Calculations on SiCl* dissociation to Cl* and Si* on the Co(0001) surface with harmonic transition-state theory on rev-vdW-DF2 (remark: this method missed its lab check on barriers) yield a lg(k_fwd/s⁻¹) at 200 °C of 7.7, a lg(k_fwd/s⁻¹) at 300 °C of 8.6, a lg(k_fwd/s⁻¹) at 400 °C of 9.2 and a log10 of the backward rate constant in site⁻¹ s⁻¹ at 300 °C and unit coverages of 8.0.
Calculations on gaseous BH2(iPr) (name: isopropylborane) with B2GP-PLYP-D3(BJ)//ωB97X-D3(BJ) yield a vertical IE of 10.73 eV and an adiabatic ionization energy of 9.53 eV.